- cubic rubidium lithium americium bromide (Rb$_2$LiAmBr$_6$) [Fm-3m, no. 225]: HSE06 computed E$_{gap}$ 2.44 eV
- orthorhombic barium gold oxide (Ba$_2$AuO$_3$) [Cmcm, no. 63]: HSE06 computed E$_{gap}$ 3.35 eV
- orthorhombic Ag$_5$SiS$_4$ [Pmmn, no. 59]: r2SCAN real permittivity ε′ at 633 nm 5.5, imaginary part of the dielectric function at 633 nm 4.1
- hexagonal Gd$_5$Ge$_3$O [P6$_3$/mcm, no. 193]: r2SCAN relative change in magnetic moment per unit volumetric strain, (dM/M)/(dV/V) 0.01, bulk modulus 84.8 GPa